Crystal	Case	Theory	Remark	Result
Ru(0001) slab, initially bare, with N surface coverage of 11.9 atoms per square nanometre	surface area of 0.76 nm² per cell	r²SCAN+rVV10	a rebuilt layer, which a real surface needn't reach	⟨q_Bader⟩ before modification, surface Ru sites taking up 1 added N -0.01 e; mean net atomic charge (Bader) after modification, surface Ru with 1 added N neighbours 0.30 e; pre-modification average Ru–Ru back-bond distance (bonds that remain unbroken) at surface Ru sites that bind 1 added N 2.659 Å; mean bond distance from surface Ru carrying 1 added N to its back-bonded Ru neighbours, intact bonds, after modification 2.680 Å
initially bare amorphous InGaZnO4, after replacing 12.0 O per nm² by S	1.16 nm² cell	r²SCAN+rVV10	a rebuilt layer, which a real surface needn't reach; one patch of a glass that a learned potential made; the slab may be too thin	mean Bader charge before the modification, lifted surface Zn bonded to 3 S of the added atoms 1.28 e; average Bader atomic charge after the modification, for lifted surface Zn bonded to 3 of the added S 0.92 e
monolayer MoS2 with F_S substitutions at a density of 8.6 nm⁻²	surface area of 1.40 nm² per cell	r²SCAN+rVV10	a rebuilt layer, which a real surface needn't reach	⟨q_Bader⟩ before modification, surface Mo sites taking up 2 added F 1.33 e; mean net atomic charge (Bader) after modification, surface Mo with 2 added F neighbours 1.39 e; average initial length of the Mo–S back bonds left unbroken by the modification, for surface Mo atoms that bond to 2 added F 2.403 Å; ⟨d(Mo–S)⟩ of the intact back bonds after modification for surface Mo bonded to 2 of the added F atoms 2.407 Å
initially bare TiN(100), after adsorbing 1.4 O per nm²	0.71 nm² cell	r²SCAN+rVV10	a rebuilt layer, which a real surface needn't reach	⟨q_Bader⟩ before modification, surface Ti sites taking up 1 added O 1.84 e; mean net atomic charge (Bader) after modification, surface Ti with 1 added O neighbours 2.01 e; average initial length of the Ti–N back bonds left unbroken by the modification, for surface Ti atoms that bond to 1 added O 2.118 Å; ⟨d(Ti–N)⟩ of the intact back bonds after modification for surface Ti bonded to 1 of the added O atoms 2.191 Å